{"formula": "(0001)-oriented α-quartz (SiO2) with 9.7 × 10¹⁴ geminal surface hydroxyls per cm²", "case": "etch step (*O)2SiF2 + PF3(g) → (*O)SiF3 + *OPF2 (PF3 breaking the Si-O back bond), cell area 1.44 nm²", "xc": "HSE06-D3(BJ)//r2SCAN+rVV10 with a ωB97M-V cluster correction", "remark": "not checked against measurements", "E_ads = E(surface + reactant) − E(surface) − E(reactant) [eV]": -0.23, "reaction energy from separated reactants to product [eV]": 1.77}
{"formula": "amorphous SiOₓ with x = 1.5 (modelled as Si44O66)", "case": "reaction Si-O + H2O → Si-OH + H-O of one molecule with one Si-O bond, at one 1.65 Å bond picked for a low transition state, with the attacked Si bonded to 3 O and 1 Si, and the leaving O to 2 Si at an angle of 121° to the bond, at the transition state", "xc": "r2SCAN+rVV10", "remark": "the glass is a bond-switching model; the highest of 2 saddles", "magnitude of the imaginary frequency with all other glass atoms fixed [1/cm]": 612, "leaving-group distance d(Si–O_lg) at the attacked Si [Å]": 1.85, "distance from the molecule-derived O to the attacked Si site [Å]": 1.84, "O(molecule)–H(transferred) distance [Å]": 1.42, "distance between the leaving O and the transferred H [Å]": 1.08}
{"formula": "a-Ta2O5", "case": "reaction Ta-O + NH3 → Ta-NH2 + H-O of one molecule with one Ta-O bond, attack on Ta bonded to 6 O, cleaving one typical 2.07 Å bond to O that links 3 Ta, at 106° and 106° to that bond", "xc": "r2SCAN+rVV10", "remark": "this method missed its lab check on reaction energies; a learned potential made the glass; other bonds change too; the search is unsure in glasses with a metal; the attacked bond doesn't fully break", "ΔG_r (T = 25 °C, p_i = 1 bar for every gas) [eV]": 2.04, "ΔG_r (T = 400 °C, p_i = 1 bar for every gas) [eV]": 2.69, "ΔG_r (T = 900 °C, p_i = 1 bar for every gas) [eV]": 3.49}
{"formula": "reaction Ni(tmeda)Cl2* → Ni(CH3N(CH2)CH2CH2N(CH3)CH3)Cl2* + H* on Al/Ni-terminated NiAl(110) precovered with 12.2 Al per nm²", "case": "1.64 nm² cell, tmeda: tetramethylethylenediamine", "xc": "harmonic transition-state theory on optB88-vdW//rev-vdW-DF2", "remark": "the same calculation in rev-vdW-DF2 missed its lab check on clean surfaces' barriers; only an estimate, as no saddle converged; may be too fast, as any rise to the separated fragments isn't counted", "common logarithm of the reaction probability per molecule striking the surface from the gas at 300 °C": 0.0}
{"formula": "carbon-doped oxide (SiCOH) with one CH3 for every three Si (amorphous Si30C10O55H30 model)", "case": "one HCl molecule", "xc": "transition-state theory on PBE0-D3(BJ) on r2SCAN+rVV10 geometries", "remark": "not checked against measurements; the glass is a bond-switching model; uncertain by an order of magnitude or more; a real film may be far more permeable; in some cells one of the path's saddles is unconfirmed, so the barrier may be too low, or the top is approximate, as no saddle converged, or what the saddle joins is unconfirmed, or a lower path may be missing", "5-cell median of log₁₀ permeability at 200 °C in the dilute limit, with permeability in mol·m/(m²·s·Pa)": -20.4, "5-cell median of log₁₀ permeability at 400 °C in the dilute limit, with permeability in mol·m/(m²·s·Pa)": -18.8}
{"formula": "DEA reaction of an isolated Ni(PH3) molecule yielding Ni⁻ and neutral PH3", "xc": "r2SCAN-D4//ωB97X-D3(BJ)", "remark": "not checked against measurements; the double hybrid and the other functionals disagree", "thermochemical threshold at 0 K [eV]": 0.22}
{"formula": "N on O's site in amorphous InGaZnO4 of low density (4.75 g/cm³)", "xc": "HSE06 (relaxed in HSE06)", "remark": "a learned potential made the glass; not checked against measurements, and a related check on crystals missed; the sites that gave a value needn't be typical", "standard deviation σ of the site-resolved reaction energies for filling oxygen vacancies of charge +2 from ½N2 to give defects of charge -1 with the Fermi level at the bottom of the conduction band [eV]": 0.58}
{"formula": "monoclinic HfO2", "sg": "P21/c", "case": "Ti on Hf's site next to interstitial O, charge 0, at a 3-fold site of O, C1 symmetry, local vibrational mode: the only one, mainly a stretch of O-O", "xc": "r2SCAN", "remark": "its lab check passed, but had no case like this", "harmonic frequency [1/cm]": 908, "harmonic LVM frequency with the defect's ¹⁶O replaced by ¹⁸O [1/cm]": 883, "harmonic wavenumber after ¹⁶O → ¹⁸O isotope substitution at an O site 1.48 Å from the defect O atom [1/cm]": 883}
{"formula": "polar orthorhombic (Pca21) HfO2 with Sr on 3.12% of the cation sites and compensating vacancies on 1.56% of the O sites", "case": "Hf31SrO63 SQS (one configuration), (001) film strained biaxially by -2%, collective polarization reversal with role reversal of polar and spacer layers", "xc": "HSE06 on r2SCAN+rVV10 geometries", "remark": "not checked against measurements", "ferroelectric switching barrier [meV per formula unit]": 79.2}
{"formula": "a-Ga-Zn-O (cation ratio Ga:Zn = 5:1)", "case": "O atom (bonded to 3 Ga; to 3 Ga and 1 Zn without the defect; 2.51 Å from the defect) at an O vacancy holding one H (charge -1; as H on metal; the missing O was bonded to 3 Ga; nearest metals Ga at 1.3 Å, Ga at 2.0 Å, Ga at 2.4 Å, Ga at 3.0 Å and Ga at 3.5 Å)", "xc": "LAK on r2SCAN geometries", "remark": "such values missed their lab check; a learned potential made the glass; metals trap two of the electrons, and in HSE06 such forms are almost never as stable as charge +1", "oxygen-17 quadrupolar coupling C_Q [MHz]": 4.95}
{"formula": "the reaction Ti(NH2)I4* → Ti(NH2)I3* + I* on N/Ti-terminated TiN(100)", "xc": "harmonic transition-state theory on rev-vdW-DF2", "remark": "this method missed its lab check on barriers", "lg(k_fwd/s⁻¹) at 200 °C": 9.5, "lg(k_fwd/s⁻¹) at 300 °C": 10.0, "lg(k_fwd/s⁻¹) at 400 °C": 10.4, "log10 of the backward rate constant in site⁻¹ s⁻¹ at 300 °C and unit coverages": 0.5}
{"formula": "the reaction SiIOH* → SiOH* + I* on Si-terminated tetragonal MoSi2(112)", "xc": "RPBE//rev-vdW-DF2", "reaction barrier measured from the adsorbed reactant [eV]": 0.12}